orthorhombic TiTaMn<sub>6</sub> [Pmm2, #25] | r2SCAN | lead of parallel spins over the best other order -35 meV per magnetic atom
rhombohedral Mn<sub>2</sub>FeOsO<sub>6</sub> [R3, #146] | r2SCAN+U | lead of parallel spins over the best other order -242 meV per magnetic atom
tetragonal Mn<sub>6</sub>RuSn [P4/m, #83] | r2SCAN | lead of parallel spins over the best other order -168 meV per magnetic atom
monoclinic LiV<sub>7</sub>As<sub>8</sub> [C2/m, #12] | r2SCAN | lead of parallel spins over the best other order -31 meV per magnetic atom
trigonal CrSBr [P-3m1, #164] | r2SCAN+rVV10 (remark: the magnetic order is undecided) | lead of parallel spins over the best other order 0.0 meV per magnetic atom
hexagonal Ti<sub>3</sub>Mn<sub>3</sub>SnGe<sub>2</sub> [P-62m, #189] | r2SCAN | lead of parallel spins over the best other order 145 meV per magnetic atom
CaNiIn2O5 [Pbam] | r2SCAN+U | lead of parallel spins over the best other order -3 meV per magnetic atom
tetragonal La<sub>2</sub>YFe<sub>4</sub>Rh<sub>2</sub>Si<sub>6</sub> [I4/mmm, #139] | r2SCAN | lead of parallel spins over the best other order -29 meV per magnetic atom